Computed values

Task: estimate the PBEsol ΔSCF on r²SCAN+rVV10 geometries result for a C atom (bonded to H, O and 2 C) of intact adsorbed iPrOH on amorphous HfO2 with 6.7 OH per nm² (coverage 0.84 per nm²) (remark: not checked against measurements; one small patch, and a learned potential made the glass).
Answer: core-level C 1s binding-energy shift (relative to C bonded to H, O and 2 C in gaseous iPrOH) -1.01 eV

Task: estimate the r²SCAN result for interstitial O near the interface of amorphous SiO2 on amorphous InGaZnO4 (6.2 Å into the amorphous InGaZnO4 from interface 2, bonded to 1 In + 1 O + 1 Zn at charge +2, bonded to 2 Ga + 1 In + 1 Zn at charge -2) (remark: one site in one model; a metastable level in HSE06; the glass itself may hold the carrier; includes a wider rearrangement of the stack; not converged with the cell's size; its depth differs with its charge; the same calculation in HSE06 missed its lab check).
Answer: trap energy E<sub>T</sub> − E<sub>V</sub> for the -1/-2 transition, with respect to the a-InGaZnO<sub>4</sub> valence band 0.70 eV

Task: estimate the r²SCAN result for an O atom (bonded to 2 In and 1 Ga; 3.35 Å from the defect) at interstitial H (charge +1; as a hydroxyl; nearest metals In at 2.6 Å, In at 2.6 Å, In at 3.0 Å, Ga at 3.0 Å and Zn at 3.3 Å) in amorphous InGaZnO<sub>4</sub> with a low mass density of 4.75 g cm⁻³ (remark: not checked against measurements; a learned potential made the glass; without the cell's charged background, about 0.2 eV higher per unit of positive charge; with the core hole its sign may differ).
Answer: initial-state ΔBE(O 1s) vs. the O mean in the defect-free film 0.30 eV and O 1s binding energy shift in the initial-state approximation, relative to the same atom without the defect 0.12 eV

Q: What does r²SCAN give for a vacancy of Hf next to interstitial H in HfZrO4 (Pc) (polar orthorhombic phase, Hf and Zr in alternate (001) planes, charge -3, C1 symmetry, local vibrational mode: the 2nd highest of 2, a bend or wag of H across its bond to O)?
A: The mode kinetic energy fraction on the defect H is 0.82 and the mode kinetic energy fraction on O at 0.97 Å from the defect's H is 0.12.

Q: What does ωB97X-D3(BJ) give for the reactant complex of the gas-phase abstraction Rh(cod)Cp + H → Rh(cyclo[CH2CH2CHCHCH2CHCHCH])Cp + H2 (doublet; cod: 1,5-cyclooctadiene)?
A: The length of the C–H bond that is cleaved in the reaction is 1.10 angstrom, the Mayer bond order of the reaction's scissile C–H bond is 0.94, the interatomic distance for the H-H bond made in the reaction is 5.24 angstrom and the H–H Mayer bond order (bond formed in the reaction) is 0.00.

Task: estimate the harmonic transition-state theory on RPBE//rev-vdW-DF2 result for BC* → B* + C* on RuAl(100) (Al-terminated).
Answer: log10(k<sub>1</sub>/s⁻¹), forward step, T = 200 °C -7.6, log10(k<sub>1</sub>/s⁻¹), forward step, T = 300 °C -4.0, log10(k<sub>1</sub>/s⁻¹), forward step, T = 400 °C -1.5 and log10(k<sub>rev</sub>/s⁻¹) at 300 °C, per site at unit coverages 6.8

Q: What does rev-vdW-DF2 give for atomic P on the Rh(110) surface (1.6 P atoms/nm², most stable site)?
A: The maximum host-atom displacement is 0.13 angstrom and the energy penalty for host lattice deformation is 0.17 eV.

Q: What does HSE06 at r²SCAN's lattice give for a C–C defect pair (C<sub>i</sub>–C<sub>i</sub>) in 4H-silicon carbide (4H polytype, charge +2, Cs symmetry)?
A: The length of the defect's shortest C-C bond is 1.280 angstrom.

Q: What does r²SCAN ΔSCF on r²SCAN+rVV10 geometries give for a C atom (bonded to 3 H and Ga; C-Ga 1.99 Å) of intact adsorbed GaMe3 on bare α-Al2O3(0001) (coverage 0.73 per nm²) (remark: its lab check passed, but had no case like this; at best metastable, as a reacted form is lower)?
A: The C 1s core-level binding energy (CLBE, from the surface's pre-adsorption vacuum level, aligned to one measured peak) is 289.62 eV.

Task: estimate the PBE0-D3(BJ)/SMD//B3LYP-D4 result for the aqueous cleavage of the Si-Si bond of Si(OH)3-SiH3 (a cluster model of silicon) by NH3 (3 further explicit waters, etchant at 1 mol/L, associative path) (remark: this method missed its lab check).
Answer: Δ‡G at 25 °C (greatest increase from the reactants or any preceding local minimum) 96.9 kJ/mol and log10(k<sub>Eyring</sub>/s⁻¹) per bond at 25 °C with 1 mol/L etchant -4.2

Task: estimate the HSE06 on r²SCAN geometries result for an O atom (bonded to 1 In, 1 Ga and 2 Zn at 1.93 to 2.15 Å) in amorphous In-Ga-Zn-O (In:Ga:Zn = 2:2:1) (defect-free, quenched sample 5) (remark: such values missed their lab check; a learned potential made the glass).
Answer: C_Q(¹⁷O) -1.66 MHz

Task: estimate the HSE result for a C interstitial in diamond cubic silicon (Fd-3m) (charge -1, spin 1/2, about Cs symmetry, nucleus: Si with 1 C at 1.81 Å and 3 Si at 2.32 to 2.44 Å, 2.71 Å from the atom with the most spin) (remark: the isotropic part lacks core polarization).
Answer: Si-29 contact hyperfine constant -45.2 MHz and ²⁹Si anisotropic hyperfine parameter b (with A∥ = a + 2b) -0.83 MHz

Task: estimate the r²SCAN + Kubo-Greenwood on PBEsol geometries result for silicon atoms randomly occupying cobalt lattice sites in Co (cobalt) (P6<sub>3</sub>/mmc) (6.2 per 100 lattice sites, begun with parallel moments, atoms at rest, averaged over directions) (remark: not checked against measurements; this functional tends to overestimate metals' moments).
Answer: residual electrical resistivity of the up-spin subband alone (initial moments taken as spin up) 36 uOhm cm and ρ<sub>0</sub>↓ (↓ = spin antiparallel to the starting moments) 180 uOhm cm

Task: estimate the RPBE ΔSCF on r²SCAN+rVV10 geometries result for a Hf atom (bonded to 4 N, and to 2 Si of the surface) of intact adsorbed Hf(NMe2)4 on pristine (001) facet of C54-type TiSi<sub>2</sub> (coverage 0.64 per nm²) (remark: its lab check passed, but had no case like this; the thin slab distorts; the surface is metastable, as it has a lower form; its calibration, in a metal, may not carry over; less sure for a transition metal in a compound).
Answer: Hf 4f7/2 core-level binding energy relative to E<sub>F</sub> (calibrated against one experimental peak) 15.30 eV

Q: What does RPA@PBEsol//r²SCAN+rVV10 give for SiCl4 adsorbed on Si0.5Ge0.5(100)-(2×1), with one H on each dimer atom (coverage 0.82 per nm², intact) (remark: not checked against measurements; one random arrangement of the alloy)?
A: The ΔE<sub>ads</sub> (negative means binding) is -0.28 eV.

Task: estimate the dielectric-dependent range-separated hybrid r²SCAN result for carbon occupying one selenium site in a single layer of 2H-WSe<sub>2</sub> in vacuum with both in-plane lattice constants expanded by 4%.
Answer: preferred charge state when the Fermi level lies at the middle of the band gap 0.00 e, upper end of the range of stable charges 0.00 e and lower end of the range of stable charges -1 e

Q: What does r²SCAN-D4//ωB97X-D3(BJ) give for gas-phase negative ion formation via e⁻ + TeI<sub>2</sub> → TeI + I⁻ (remark: not checked against measurements)?
A: The thermochemical threshold E<sub>th</sub>(0 K) is -1.50 eV.

Task: estimate the r²SCAN+rVV10 result for Bi_W defect in a free-standing 2H-WS<sub>2</sub> monolayer (remark: a lower bound, as the guest's own compounds aren't counted; not checked against measurements).
Answer: zero-charge defect formation energy, tungsten-rich growth conditions, solid Bi as reference phase 6.46 eV and zero-charge defect formation energy, sulfur-rich growth conditions, solid Bi as reference phase 3.91 eV

Q: What does HSE06 + Boltzmann transport with a constant relaxation time give for marcasite-type cobalt diantimonide (r2SCAN structure, axes c < a < b) (remark: the same calculation in r2SCAN missed its lab check on Hall coefficients for a constant mean free path; a component's sign depends on the scattering that is assumed; so anisotropic that a polycrystal's value can lie far from the mean)?
A: The normal Hall coefficient at 295 K (low field along a, negative for n-type conduction) is -0.550 ×10⁻¹⁰ m³/C, the ordinary low-field Hall coefficient R<sub>H</sub> for B ∥ b at 295 K (negative for electrons) is -0.478 ×10⁻¹⁰ m³/C, the ordinary Hall resistivity per unit field ρ<sub>H</sub>/B at 295 K for weak B along c (negative for electron-like conduction) is 15.9 ×10⁻¹⁰ m³/C and the ordinary ⟨R<sub>H</sub>⟩ (295 K, B → 0, orientation average) is 4.96 ×10⁻¹⁰ m³/C.

Q: What does r²SCAN+rVV10 give for a w-Al<sub>0.67</sub>Sc<sub>0.33</sub>N(0001) capacitor (Al(111) electrodes, shorted, V = 0) (8 cation planes thick, ordered alloy with zigzag chains of the rarer cation, fcc Al strained to fit the film, abrupt single-domain model, with 1/3 N added for each outermost cation at its top interface, polarized toward the top interface) (remark: not checked against measurements; an electrode reconstructed)?
A: The E<sub>⊥</sub> in the film (normal to the film plane, negative if opposing P) is 0.0 MV/cm.

Task: estimate the optB88-vdW//rev-vdW-DF2 result for Al(CH<sub>3</sub>CH(CH<sub>2</sub>)CH<sub>3</sub>)F<sub>2</sub>* → AlF<sub>2</sub>* + CH<sub>3</sub>CH(CH<sub>2</sub>)CH<sub>3</sub>* on IrAl(110) (mixed Al/Ir termination) (remark: the same calculation in rev-vdW-DF2 missed its lab check; an earlier saddle may be higher; no saddle was found on the path).
Answer: E<sub>a</sub> along the proposed path (from the adsorbed reactant) 0.50 eV and maximum energy along the proposed reaction path, relative to the gas-phase reactant -1.85 eV

Task: estimate the optB88-vdW//rev-vdW-DF2 result for the reaction Ru(acac)2* + H* → Ru(acac)* + Hacac* on Ru/Si-terminated CsCl-type RuSi(110) (Hacac: acetylacetone (enol), acac: acetylacetonate) (remark: this method puts whole depositions too far uphill).
Answer: reaction energy for separately adsorbed reactants and products 0.45 eV

Q: What does HSE give for substitutional F on the O site in amorphous In-Zn-O (In:Zn = 1:2) (at an O site originally bonded to Zn at 1.92 Å, Zn at 1.99 Å, Zn at 2.08 Å, In at 2.10 Å) (remark: a learned potential made the glass; not checked against measurements; one site in one model; a lower form of another sort isn't counted)?
A: The reaction energy ΔE for V_O (charge 0) + ½F<sub>2</sub> → filled site (charge +1) with E<sub>F</sub> at the conduction band minimum (negative if favourable) is -3.63 eV and the reaction energy ΔE for V_O (charge +2) + ½F<sub>2</sub> → filled site (charge +1) with E<sub>F</sub> at the conduction band minimum (negative if favourable) is -3.31 eV.

Task: estimate the r²SCAN result for an In atom (neighbours O at 2.05, 2.06, 2.28, 2.34 and 2.55 Å; H at 1.88 Å; nearest metal In at 3.19 Å; 1.8 Å from the defect) at an O vacancy holding two H (charge +2; as one H on metal and a hydroxyl; the missing O was bonded to 3 In; nearest metals In at 1.8 Å, In at 2.2 Å, In at 2.3 Å, In at 3.7 Å and In at 3.7 Å) in a-In-Ga-O (cation ratio In:Ga = 3:1) (remark: such values missed their lab check, which had only other elements; a learned potential made the glass).
Answer: ¹¹⁵In nuclear quadrupole coupling constant (C_Q) -313 MHz and quadrupolar asymmetry 0.84